Formula & Symmetry & Case & Functional & Remark & Result \\
\hline
4H-silicon carbide & - & Cl substituting for C adjacent to vanadium substituting for Si, on the quasi-cubic site of C and the quasi-cubic site of Si, net spin 3 μB at charge +1 and 2 μB at charge 0 & r2SCAN + one-dimensional multiphonon theory with HSE06 coupling & the spin is unsure; near or past the s-wave limit, so it only shows fast capture; such values missed their lab check badly, and real capture can be far faster & direct nonradiative multiphonon electron capture cross section at room temperature, initial charge state +1 2.4e-13 cm² \\
diamond(100)-2×1, clean, symmetric-dimer model & - & surface C atom (bonded to H and 3 C; 0.1 Å above the adsorbate-free surface's top heavy atom) beside reacted EtSH (split into C2H5S (on C) and H (on C)), θ = 0.99 nm⁻² & r2SCAN on r2SCAN+rVV10 geometries & other products may be lower & initial-state Bader charge of C (no core hole) 0.01 e; final-state partial charge on C from Bader analysis, including the charge of the core hole -0.94 e \\
short-circuited TiN(111)/Pca2_1-HfO$_2$(001)/TiN(111) heterostructure with each electrode terminated by its Ti plane & - & 8 cation planes thick, rock-salt TiN strained to fit the film, abrupt single-domain model, polarization counted from cubic fluorite, with 1/2 F added for each outermost cation at its top interface, at the top electrode & LDA on r2SCAN+rVV10 geometries & the same calculation in r2SCAN+rVV10 missed its lab check; includes any change in the interface's bonding & Φ$_n$(P away from electrode) − Φ$_n$(P toward electrode) 0.45 eV \\
interstitial O near the interface of amorphous HfO2 on amorphous In3GaZn2O8 & - & 5.9 Å into the amorphous HfO2 from interface 1, bonded to 2 Hf + 1 O at charge +2, bonded to 3 Hf at charge -2 & TASK & one site in one model; one charge is only metastable; the glass itself may hold the carrier; includes a wider rearrangement of the stack; the defect moves or rebonds away from this site; not converged with the cell's size; its depth differs with its charge; the same calculation in HSE06 missed its lab check & E$_t$ − E$_v$ (-1/-2), a-In$_3$GaZn$_2$O$_8$ -0.06 eV \\
amorphous In-Zn oxide (In:Zn = 1:5) & - & Zn atom (bonded to 4 O; 3.77 Å from the defect) at an O vacancy holding two H (charge 0; as two H on metals; the missing O was bonded to 2 In and 2 Zn; nearest metals Zn at 2.1 Å, Zn at 2.1 Å, In at 2.2 Å, In at 2.8 Å and Zn at 3.2 Å) & LAK on r2SCAN geometries & such values missed their lab check; a learned potential made the glass & ⁶⁷Zn quadrupolar coupling constant C_Q -11.6 MHz \\
amorphous In-Ga-Zn oxide (In:Ga:Zn = 1:1:2) & - & In atom (bonded to 6 O; 3.59 Å from the defect) at interstitial H (charge -1; as a hydroxyl; nearest metals Zn at 2.4 Å, Zn at 2.4 Å, Zn at 2.5 Å, Zn at 2.8 Å and In at 2.9 Å) & DFT-r2SCAN & not checked against measurements; a learned potential made the glass; it may ionize in a larger cell; metals trap two of the electrons, and in HSE06 such forms are almost never as stable as charge +1; includes a lasting rearrangement of the glass; without the cell's charged background, about 0.2 eV higher per unit of positive charge; with the core hole its sign may differ & initial-state In 1s core-level shift (CLS) from the mean In binding energy in the defect-free film -0.15 eV; initial-state In 1s core-level binding energy shift relative to the same atom in the defect-free structure -0.02 eV \\
GaN in the flat-layer P6_3/mmc-type hexagonal structure (planarity imposed), with Mg on 25% and W on 8.33% of cation sites & - & no applied stress, one SQS realization with cell contents Ga$_{32}$Mg$_{12}$W$_4$N$_{48}$ & DFT-r2SCAN & not checked against measurements & unit-cell parameter a 3.405 Å; unit-cell dimension along the c axis 4.584 Å \\
gas-phase reaction Ni(PF3)4 → Ni(PF3)3 + PF3 & - & - & a collision-limit estimate on ωB97M(2)//PBE0-D3(BJ) with Lindemann falloff & not checked against measurements & log10 of an upper bound on the rate constant in s⁻¹ at 300 °C, in 100 Pa of N$_2$ 2.8 \\
C on O's site with added H near the interface of amorphous SiO2 on amorphous InGaZnO4 & - & 2.5 Å into the amorphous InGaZnO4 from interface 2 & DFT-HSE06 & one site in one model & total spin magnetic moment (q = +2) 1 μ_B; largest local magnetic moment by Hirshfeld analysis, on C, charge state +2 0.41 μ_B \\
bare (110)-oriented molybdenum surface & - & C atom (bonded to N and 3 C; one of 2 alike) of intact adsorbed W(NtBu)2(NMe2)2, θ = 0.65 nm⁻² & r2SCAN ΔSCF on r2SCAN+rVV10 geometries & not checked against measurements; partly dissociated, with a bond stretched by over 18%; at best metastable, as a reacted form is lower & core-level C 1s binding-energy shift (relative to C bonded to N and 3 C in gaseous W(NtBu)2(NMe2)2, after adding the adsorbate-free surface's work function) -0.42 eV; initial-state part of the C 1s shift (relative to C bonded to N and 3 C in gaseous W(NtBu)2(NMe2)2, after adding the adsorbate-free surface's work function) 1.48 eV; final-state (screening) part of the C 1s shift (relative to C bonded to N and 3 C in gaseous W(NtBu)2(NMe2)2, after adding the adsorbate-free surface's work function) -1.90 eV \\
bare NiSi(010), in the setting Pnma, whose b is the shortest axis & - & F atom (bonded to Ta, and to Si of the surface) of intact adsorbed TaF5, coverage 0.89 per nm² & r2SCAN ΔSCF on r2SCAN+rVV10 geometries & not checked against measurements; the thin slab distorts; the surface is metastable, as it has a lower form; partly dissociated, with a bond stretched by over 18%; at best metastable, as a reacted form is lower & ΔE$_B$(F 1s) + Φ(adsorbate-free surface), relative to the average over 5 F bonded to Ta in gaseous TaF$_5$ -2.27 eV; initial-state part of the F 1s shift (relative to F bonded to Ta in gaseous TaF5, a mean over 5 such atoms, after adding the adsorbate-free surface's work function) 0.35 eV; final-state (screening) part of the F 1s shift (relative to F bonded to Ta in gaseous TaF5, a mean over 5 such atoms, after adding the adsorbate-free surface's work function) -2.62 eV \\
amorphous ternary oxide containing indium and gallium in a mole ratio of 1 to 2 & - & O atom (bonded to 2 In and 1 Ga; 3.05 Å from the defect) at an O vacancy (charge +2; the missing O was bonded to 2 In and 1 Ga; nearest metals Ga at 2.0 Å, In at 2.1 Å, In at 2.5 Å, In at 3.0 Å and In at 3.2 Å) & LAK on r2SCAN geometries & such values missed their lab check; a learned potential made the glass & C_Q(¹⁷O) 5.68 MHz \\
step from cyclo[CCHCHCHCH]* and O* (initial state) to cyclo[CCCHCHCH]* and OH* (final state) on the Rh(100) facet & - & - & rev-vdW-DF2 & - & C–H distance in the transition state, breaking bond 1.37 Å; transition-state H–O distance for the bond being formed 1.37 Å; magnitude of the imaginary frequency at the transition state in the rigid-slab approximation 1575 cm⁻¹; transition-state net Bader charge of the adsorbate -0.98 e; zero-point energy correction to the forward activation energy -0.11 eV \\
cubic lithium fluoride & Fm-3m, No. 225 & fully relaxed (111)[11-2] shear deformation & DFT-r2SCAN & - & lowest vibrational frequency of a small supercell strained 14% in shear (rigid translations removed, imaginary shown as negative) 4.63 THz; lowest vibrational frequency of a small supercell strained 17.5% in shear (rigid translations removed, imaginary shown as negative) 1.71 THz \\
HfO$_2$ (monoclinic, (001) orientation) on SiO$_2$ (amorphous) & - & Hf atom (bonded to 6 O at 1.90 to 2.79 Å; 2.4 Å from the defect's centre; 0.9 Å into the monoclinic HfO2 from the interface) at an O vacancy (charge +2; 2.5 Å into the monoclinic HfO2 from the interface) in a stack & HSE06 ΔSCF & atoms' shifts narrowly missed their lab check; one small model of the interface; the frozen core made Hf's shifts 21% too large in test molecules & ΔBE of Hf 4f (reference: mean line inside monoclinic HfO$_2$, defect absent) 0.76 eV \\
antiferrodistortive strontium titanate & - & Hg$_\text{Ti}$, total spin moment of 1 μB in the +1 charge state and 0 μB in the 0 charge state, with a metastable structure in the +1 charge state & DFT-HSE06 & one charge is never the lowest (negative U); depends on the cell's size; may include a distortion of the host itself; such values missed their lab check & Franck–Condon energy E$_{FC}$ in final charge state +1, from the ground-state geometry of initial charge state 0 0.97 eV; Huang-Rhys parameter for charge state +1, from the relaxed geometry of charge state 0 44; effective mode energy in charge state +1, one-dimensional +1/0 configuration coordinate 16 meV; Franck–Condon energy E$_{FC}$ in final charge state 0, from the ground-state geometry of initial charge state +1 1.08 eV; Huang-Rhys parameter for charge state 0, from the relaxed geometry of charge state +1 44; effective mode energy in charge state 0, one-dimensional +1/0 configuration coordinate 19 meV \\
Ru substituting for Sc at the coincidence interface of Al3Sc(111) with N-terminated TiN(111) & - & one solute atom per 0.87 nm², matched at 1:4 surface cells, rotated by 0°, TiN strained by -3.4% and -3.4% & RPBE & the same calculation in r2SCAN missed its lab check; an idealized interface, with no sites tried inside the TiN; the conductor would break within itself first & free-surface minus interface segregation energy per solute atom (Rice-Wang, negative = embrittling), with the solute on the Al$_3$Sc fracture surface -0.60 eV \\
amorphous ternary oxide containing gallium and zinc in a mole ratio of 1 to 1 & - & O atom (bonded to 2 Ga and 2 Zn at 1.83 to 2.47 Å), pristine, quenched model 8 & LAK on r2SCAN geometries & such values missed their lab check; a learned potential made the glass & C_Q(¹⁷O) 4.65 MHz \\
H at V_O in a-InGaSnZnO (In:Ga:Sn:Zn = 2:1:1:2 at.) & - & site mean & HISS & a learned potential made the glass; not checked against measurements; leaves out levels buried in the valence band, so may be too shallow; some of its traps are shallow in r2SCAN, and may ionise in a larger cell & filled Kohn-Sham defect level relative to the conduction band minimum, charge -1 -1.30 eV \\
hydroxylated α-Al$_2$O$_3$(0001) with 15.3 bridging OH per nm² & - & reaction O-H* + SiHMe3 → O-SiMe3* + H2 (first ligand exchange), simulation cell of area 1.37 nm² & transition-state theory on HSE06-D3(BJ)//r2SCAN+rVV10 & r2SCAN+rVV10 missed its lab check on barriers & log10 of the rate constant (s⁻¹) for reaction from the adsorbed state at 100 °C -8.6; log10 of the rate constant (s⁻¹) for reaction from the adsorbed state at 200 °C -4.0; log10 of the rate constant (s⁻¹) for reaction from the adsorbed state at 300 °C -1.1; log10 of the rate constant (s⁻¹) for reaction from the adsorbed state at 400 °C 1.0 \\
reaction Al(dmap)Cl2* → Al(dmap)Cl* + Cl* on Al/Cu-terminated θ-CuAl2(101) & - & dmap: 1-dimethylamino-2-propoxide & rev-vdW-DF2 & this method missed its lab check & energy barrier for the surface reaction from the adsorbed initial state 0.36 eV; transition-state energy referenced to the vapour-phase reactant -1.32 eV \\
interstitial H in amorphous In-Sn-O with an In/Sn atomic ratio of 5/1 & - & sample mean & HSE06 (relaxed in HSE06) + transition-state theory with r2SCAN prefactors & a learned potential made the glass; the activation energy is too high, to judge by measurements on In-Ga-Zn oxides & activation energy for defect diffusion (charge +1, 100–400 °C) 1.30 eV \\
bare Au(111) & - & ordered monolayer of the sulfonic acid C18H38O3S (R-SO3H → RSO3* + ½ H2, R = octadecyl), 3.43 molecules per nm², 1 per cell & rev-vdW-DF2 & this kind of calculation missed its lab check; such tilts were far too large; without the herringbone reconstruction & polar angle of the tail axis measured from the substrate normal 52 ° \\
a-In–Ga–Zn–O with cation ratio In:Ga:Zn = 1:4:1 & - & O atom (bonded to 1 In, 1 Ga and 1 Zn at 1.79 to 2.26 Å), pristine, quenched model 5 & r2SCAN with semicore states & such values missed their lab check; a learned potential made the glass & C_Q(¹⁷O) 5.50 MHz \\